Formula  Space group  System  Theory  Result  observed
ordered CdS₀.₅Se₀.₂₅Te₀.₂₅  Cm  -1% biaxial strain in the (001) plane  r²SCAN  m_e* 0.12 m₀  -
ZrS2  P-3m1  -0.75% biaxial strain in the (0001) plane  PBE+D3(BJ)  minimum optical phonon frequency ω_min at the Γ point (imaginary modes negative) 157.8 cm-1; relative permittivity ε_r (electronic contribution, averaged over directions) 10.43  unstrained ZrS2 (P-3m1): electronic permittivity 9.23 (in the basal plane, infrared reflectivity)